r²SCAN predicts that tetragonal Ac<sub>2</sub>Sc<sub>2</sub>Ge<sub>2</sub>C (space group I4/mmm) has a formation energy per atom of -0.9 eV atom⁻¹.
r²SCAN predicts that orthorhombic Cr<sub>3</sub>NiB<sub>6</sub> (space group Amm2) has a principal component of the electric field gradient at the nickel site of 3.67 ×10²¹ V/m², a Ni-site field-gradient asymmetry parameter of 0.23, a Ni quadrupolar coupling constant C<sub>Q</sub> (absolute value) of 14.4 MHz and a highest zero-field quadrupole resonance frequency of the Ni nuclei of 7.26 MHz.